NaSrSb (space group F-43m) by optB88-vdW -> theoretical smallest direct gap 1.721 eV
MgO (space group Fm-3m), +3.6% (110) biaxial strain, out-of-plane dimension fixed by DD-r²SCANH -> theoretical smallest direct gap 7.525 eV [expt.: unstrained MgO (rock salt, Fm-3m): band gap = 7.7 eV]
Ag4OBrI (space group I4mm) by HSE06 hybrid DFT -> theoretical smallest direct gap 2.562 eV
La4Se3S3 (space group Pmc2_1) by HISS -> theoretical smallest direct gap 1.830 eV